1. Ca4AsBiO (I4mm): GGA-PBEsol hole eff. mass (directional harmonic avg.) 0.256 m_e, Hill-averaged shear modulus G$_H$ 35.63 GPa, E$_{Hill}$ 86.63 GPa, elastic constant C$_{11}$ 108.5 GPa, elastic constant C$_{12}$ 29.09 GPa
2. LaRhAs (I4$_1$md): GGA-PBEsol min. optical phonon freq. at Γ (imag. as negative) 65.18 cm-1
3. RbAg$_5$ (P6/mmm): r²SCAN ρ 7.684 g/cc, mean NN distance 2.921 angstrom, cell length a 5.869 angstrom, cell length c 4.527 angstrom, average first-shell bond length around the Ag site 2.863 angstrom
4. Mo3Cu2 (I4/mmm): GGA-PBEsol electronic DOS in a window of about ±0.2 eV centered on the Fermi energy 0.849 states/eV per atom, Hill-averaged shear modulus G$_H$ 82.91 GPa, E$_{Hill}$ 221.7 GPa, elastic constant C$_{11}$ 311.4 GPa, elastic constant C$_{12}$ 193.1 GPa, elastic constant C$_{13}$ 175.3 GPa